Simulation summary

When Na9Ga4 [Cmcm] (on the lattice of Na9Sn4) is calculated with PBEsol, the calculated bandgap is 0.00 eV.
We ran MACE-MPA-0 (machine-learned potential) on CdZn2STe2 [Cm] and found that its lowest zone-center optical phonon frequency (negative if imaginary) is 47.03 cm-1.
When CuPt-ordered GaInAs$_{2}$ (+1.6% (0001) biaxial strain) is calculated with PET-OMat-S (machine-learned potential), the cell volume per atom is 27.4 Å^3/atom.
We ran PET-OMAD-S (machine-learned potential) on YN [P63/mmc] (started as wurtzite) and found that its formation energy from the elements is -1.77 eV atom⁻¹. Measurements on YN (fcc, Fm-3m) find a formation enthalpy of -71.5 kcal/mol, or -1.55 eV/atom (298 K).